Li3Ni2Al4 in P-3m1 by r²SCAN → net magnetization 0.00 Bohr magnetons per atom
β-HgO<sub>2</sub>, (001) surface plane by r²SCAN → surface energy σ 0.21 J/m²